MACE-MPA-0+D3(BJ) (machine-learned potential) run on KInO2 (space group P63/mmc), (11-20) surface, 5.0 Å film finished: surface energy = 1.08 J/m²
r2SCAN-L run on TaCo4Al5 (space group P4/mmm), (101) surface, 8.3 Å film (remark: doubtful: it includes the strain energy of another functional's geometry) finished: surface energy = 2.75 J/m²